First-principles data

crystal & space group & functional & result \\
\hline
Cs$_{3}$Tb$_{3}$NpS$_{8}$ & #166 & r2SCAN+rVV10 & ΔH$_{f}$ -2.10 eV/atom \\
RbMnP$_{2}$Se$_{7}$ & #1 & DFT-HSE06 & calculated VBM–CBM gap 0.14 eV \\
NbVMoO6 & C2/c & r2SCAN+U & valence-band effective DOS at 300 K 1.5e+20 per cm³; energy separation to the next valence band of the same spin 0.06 eV; energy distance to the opposite-spin VBM 2.04 eV \\
LaMgNiAl & #38 & DFT-r2SCAN & size of the Al NMR quadrupolar coupling C$_{Q}$ 4.22 MHz; maximum aluminum nuclear quadrupole resonance (NQR) frequency 1.21 MHz \\